We ran r2SCAN+rVV10 on Zn_3 cluster on uncovered β-Si3N4(0001) (unreacted adsorbed state) (remark: this method missed its lab check; the surface is metastable, as it has a lower form) and found that its E_upright/heaped − E_flat is 2.26 eV.
We ran r2SCAN+rVV10 on Zn_5/SiO2(101) (α-cristobalite, 2.4 OSiMe3 nm⁻², 2.4 OH nm⁻²) (unreacted adsorbed state) (remark: this method missed its lab check; an atom lies within the surface; the flat form may be barely stable, or a saddle; the flat form isn't level) and found that its E_upright/heaped − E_flat is -0.75 eV.
We ran rev-vdW-DF2 on a 6-atom Re cluster on the bare m-HfO2(-111) surface (unreacted adsorbed state) (remark: the same calculation in r2SCAN+rVV10 missed its lab check; the flat form isn't level) and found that its E_upright/heaped − E_flat is -1.96 eV.